DFT results

## five-coordinate site of α-AlF₃(011̄2), top Al atom (originally bonded to 5 F) carrying 1 CO, 1.92 nm² slab cell
r²SCAN+rVV10 results
q_Bader(Al): 2.65 e
Σq_Bader over the ligands: 0.03 e
outward shift of the Al atom: 0.12 Å
shortest aluminum–surface bond length: 1.78 Å
CN of Al to the surface (remaining bonds, excluding ligands): 5

## amorphous Al₂O₃ (7.2 F nm⁻²), top Al atom (originally bonded to 2 O and 2 F) carrying 1 hfac (the surface has 1 F fewer), 1.11 nm² slab cell
r²SCAN+rVV10 results
remark: one patch of a glass that a learned potential made; the surface is metastable, as it has a lower form
q_Bader(Al): 2.61 e
Σq_Bader over the ligands: -0.88 e
outward shift of the Al atom: 0.41 Å
shortest aluminum–surface bond length: 1.78 Å
CN of Al to the surface (remaining bonds, excluding ligands): 3

## amorphous AlOF, top Al atom (originally bonded to 4 F and 2 O) carrying 3 H (the surface has 3 F fewer), in a rebuilt form of the surface, 1.39 nm² cell
r²SCAN+rVV10 results
remark: a state may be metastable; one site of one small amorphous model
q_Bader(Al): 2.49 e
Σq_Bader over the ligands: -2.31 e
outward shift of the Al atom: -0.01 Å
shortest aluminum–surface bond length: 1.84 Å
CN of Al to the surface (remaining bonds, excluding ligands): 3

## cubic boron arsenide in F4̄3m, Al_B
r2SCAN results
QTAIM charge of the Al atom with the defect in the 0 charge state: 2.21 e

## Al on N's site in a stack of monoclinic HfO2(010) between TiN(001) electrodes with 3.7 more O per nm², 2.4 Å from the electrode's outer plane at interface 1, at a site bonded to 5 Ti, 9.4×10¹³ per cm²
HSE06 results
remark: one site in one model; the defect moves or rebonds away from this site
Bader partial charge of Al: 2.54 e

## orthorhombic HZO in Cmmm, Al_Hf
r2SCAN results
remark: this charge state isn't settled
QTAIM charge of the Al atom with the defect in the +2 charge state: 2.60 e
QTAIM charge of the Al atom with the defect in the -1 charge state: 2.60 e

## Al on W's site in a stack of orthorhombic Hf0.5Zr0.5O2 between W(001) electrodes with 6.0 more O per nm², in the electrode's outer plane at interface 1, at a site bonded to 2 O + 6 W, 7.5×10¹³ per cm²
LAK results
remark: one site in one model
Bader partial charge of Al: 2.21 e

## Al on N's site in a stack of amorphous HfO2 and amorphous SiO2 between TiN(001) electrodes with 1.7 more O per nm², 2.3 Å from the electrode's outer plane at interface 1 (with the amorphous HfO2), at a site bonded to 5 Ti, 8.6×10¹³ per cm²
LAK results
remark: one site in one model; the defect moves or rebonds away from this site; includes another atom's leaving its site; unstable Bader basins
Bader partial charge of Al: 2.50 e

## substitutional Al_Ta in the a-Al₂O₃-based stack between TaN(001) electrodes, O excess 4.8 nm⁻², at interface 1, in the electrode monolayer next to the oxide, with 5 N–defect and 1 O–defect bonds, 8.0×10¹³ cm⁻²
LAK results
remark: one site in one model
Bader partial charge of Al: 2.53 e

## ZrO2 in Pca21, Al on Zr's site
r2SCAN results
QTAIM charge of the Al atom with the defect in the +1 charge state: 2.60 e
QTAIM charge of the Al atom with the defect in the -1 charge state: 2.59 e